trigonal TmCu3I6 (P-31m, No. 162) by r2SCANh -> formation energy -0.84 eV atom⁻¹
Mg29Zn8Sc2O40 (Pmm2) by r²SCAN -> bulk modulus K 169 GPa
monoclinic CaSb2O4 (C2/m, No. 12) by r²SCAN -> cell volume per atom 17.3 Å^3/atom
tetragonal Cs3Ca2F7 (P4/mmm, No. 123) by r2SCAN+rVV10 -> formation energy -3.65 eV atom⁻¹
Zr2Cu2GeSi (I4mm) by r²SCAN -> modulus of rigidity (G) 92 GPa, Young's modulus 228 GPa
triclinic Mg7Be15In2Te24 (P1, No. 1) by a fit to the RPA's screening (on r2SCAN's bands) -> inverse range of the dielectric screening 1.16 Å⁻¹
Rb4La4HfOsTa6O28 (Cm) by r2SCANh -> cell volume per atom 15.3 Å^3/atom
monoclinic TiGe2F8 (C2/c, No. 15) by r2SCAN+U+rVV10 -> density 3.70 g/cm³
monoclinic Na2CdO2 (C2/c, No. 15) by r²SCAN -> modulus of rigidity (G) 29 GPa, Young's modulus 75 GPa
(0 0 1) tetragonal Y2Zn4ThO4S5 surface (P-4m2, No. 115) by r²SCAN (remark: may be polar) -> E_surf 2.36 J/m2
rhombohedral TlGa3(BO3)4 (R-3, No. 148) by HSE -> theoretical band gap Eg 4.12 eV
Ba7Ca8SnO16 (Pmn21), compare: mixture by GGA-PBEsol -> GGA-PBEsol atomic volume 17.20 Å^3/atom, E_form at the PBEsol level -2.690 eV atom⁻¹
hexagonal Tb3H5Se2 (P6_3/mmc, No. 194) by r²SCAN -> cell volume per atom 13.9 Å^3/atom
tetragonal HfZr3O8 (I-42m, No. 121) by r²SCAN -> density 7.14 g/cm³, energy above the convex hull of competing phases 32 meV atom⁻¹, cohesive energy Ec 7.57 eV atom⁻¹
orthorhombic SrYRh2 (Pmmn, No. 59) by GGA-PBEsol -> formation energy -0.38 eV atom⁻¹
monoclinic Nb5Ni6Sn6 (Cm, No. 8) by r²SCAN -> density 8.11 g/cm³, energy above the convex hull of competing phases 6 meV atom⁻¹, cohesive energy Ec 4.97 eV atom⁻¹, N(EF) 0.35 per eV per atom
rhombohedral NaSc4N3 (R-3m, No. 166) by a learned potential, on slabs that it relaxed and DFT didn't -> surface area share of the dominant form in the equilibrium morphology (slabs relaxed by ML potential, not DFT) 45 %, Wulff shape elongation (MLIP-relaxed slabs, no DFT relaxation) 1, ECS sphericity from MLFF-relaxed slabs without DFT relaxation 0.80
(1 0 1) chalcopyrite lithium aluminum telluride surface, against: water by r2SCAN+rVV10 (remark: from the mean of two faces 0.9 eV apart; about 0.3 eV more on a face of like energy) -> ionisation potential from a semi-local functional 5.61 eV, χ (semilocal DFT) 2.94 eV
Ba2In2O5 (Ima2), element: O, temperature: 1200, vacancies: 2 by PET-MAD corrected by r2SCAN+U, by classical dynamics -> log₁₀ of the oxygen self-diffusion coefficient (or its upper limit) from molecular dynamics with a DFT-corrected interatomic potential at 1200 K with 2% of O sites vacant -6.18 cm²/s, logarithm of the oxygen ion conductivity (or its upper limit) at 1200 K with 2% vacancies on the oxygen sublattice -0.77 log₁₀ of S/cm, activation energy of oxygen self-diffusion with 2% vacancies on the oxygen sublattice from molecular dynamics with a DFT-corrected interatomic potential 0.76 eV
monoclinic ZnSc3InGa4TiO15 (C2, No. 5) by an optimally tuned hybrid with spin-orbit coupling -> theoretical band gap Eg 4.99 eV
hexagonal CoRu7 (P-6m2, No. 187) by r²SCAN -> modulus of rigidity (G) 175 GPa, Young's modulus 442 GPa
rhombohedral Lu2OsAl3 (R-3m, No. 166) by r²SCAN -> formation energy -0.59 eV atom⁻¹
monoclinic LiSrGaN2 (C2/m, No. 12) by r²SCAN -> formation energy -0.75 eV atom⁻¹
trigonal Zn7BeTeSe7 (P3m1, No. 156) by HSE -> theoretical band gap Eg 1.48 eV